Computed values

According to GGA-PBEsol, a 2D sheet of CdPb<sub>5</sub>O<sub>6</sub> (+0.5% uniaxial strain in its plane, at right angles to a shortest lattice vector) (remark: doubtful) has an E<sub>vac</sub> − E<sub>CBM</sub> of 2.28 eV.

At the PBE+D3(BJ) level, Tl<sub>2</sub>SbBi (space group P4/mmm) shows an average DOS within approximately ±0.2 eV of the Fermi level of 0.460 states/eV per atom, a polycrystalline shear modulus in the Voigt-Reuss-Hill approximation of 17.90 GPa and a Young's modulus E in the Hill approximation of 47.24 GPa.

According to GGA-PBEsol, ordered BaTi<sub>0.5</sub>Zr<sub>0.5</sub>O<sub>3</sub> (space group P4/mmm) (on the lattice of Ba2HfZrO6) has a mean NN distance of 2.230 Å and an average Ti-site bond length (6 nearest neighbors) of 2.047 Å.

According to HSE, AgAlSeS (space group I2<sub>1</sub>2<sub>1</sub>2<sub>1</sub>) (-3% biaxial strain in the (001) plane, other dimensions held) has a computed E<sub>g</sub> of 2.93 eV.

According to HSE, a 2D sheet of ordered Sn<sub>0.5</sub>Ge<sub>0.5</sub>O<sub>2</sub> (+1.6% uniaxial strain along a shortest lattice vector, other dimensions held) has a computed E<sub>g</sub> of 4.46 eV.

At the GGA-PBEsol level, AgPd2AuSb2 (space group P3m1) shows a volume per atom of 18.2 Å3/atom.

At the GGA-PBE level, ordered Sn<sub>0.5</sub>Si<sub>0.5</sub>O<sub>2</sub> (space group P2) (at 3 GPa) shows a volume per atom of 13.5 Å3/atom.

At the GGA-PBE level, a 2D sheet of ordered Sn<sub>0.5</sub>Ge<sub>0.5</sub>Bi<sub>2</sub>Te<sub>4</sub> (+1.5% uniaxial strain in its plane, at right angles to a shortest lattice vector) shows a directionally averaged hole effective mass (harmonic mean) of 0.678 m_0, an E<sub>strain</sub> of 1.102 meV atom⁻¹ and a uniaxial stress as force per unit width (positive for tension) of 1.051 N/m.

At the vdW-DF-cx level, K4ZnHgCl8 (space group Pm) shows an E<sub>f</sub> of -1.81 eV per atom.

At the MACE-MPA-0+D3(BJ) (machine-learned potential) level, ordered Mg<sub>0.25</sub>Zn<sub>0.75</sub>O (space group P3m1) shows a volume per atom of 12.1 Å3/atom.

According to RPBE, a 2D sheet of ordered Bi<sub>2</sub>Te<sub>1.5</sub>Se<sub>1.5</sub> (+2.25% biaxial strain in its plane) has an average electron effective mass of 0.10 m_0.

According to CHGNet 0.3.0 (machine-learned potential), Si3GeC2 (space group Cc) (-1.2% biaxial strain in the (001) plane) has a volume per atom of 13.1 Å3/atom.